DFT results

* InGaZnO4 (space group #160), niobium dopant on an indium site (NbIn), substitution level 1/4: DFT-PBEsol substitutional energy -0.65 eV
* Li2ZrF6 (space group P-31m), (10-11) surface, 9.5 Å film: DFT-HSE06 ionization energy 11.31 eV